DFT results

freestanding (112)-oriented tetragonal ZrO2 (P42/nmc) thin film with a thickness of 8 cation layers, Miller indices based on a 3.6 × 3.6 × 5.2 Å unit cell, relaxed in-plane lattice constants, areas taken before relaxation, unpassivated by r2SCAN on r2SCAN+rVV10 geometries (remark: not checked against measurements; the film left that phase as it relaxed, and what it became depends on the search) → slab energy in excess of the bulk crystal divided by the total area of both surfaces 1.055 J/m^2, E − E(bulk monoclinic P21/c) 384.3 meV per cation